Calculated properties

Compound	System	Method	Remark	net charge on O from ground-state IAO population analysis [e]
amorphous HfO2/amorphous In2O3 heterostructure	O atom (bonded to 1 H at 0.97 Å and 3 In at 2.11 to 2.35 Å; bonded to the added H; 2.3 Å into the amorphous In2O3 from the interface) at an O vacancy with added NH (charge +5; spin moment 1 μB; 1.3 Å into the amorphous In2O3 from the interface) in a stack	HSE06 hybrid DFT	one small model of the interface; includes a wider rearrangement of the stack; atoms move off their sites; the passivant doesn't stay bonded at the defect	-0.74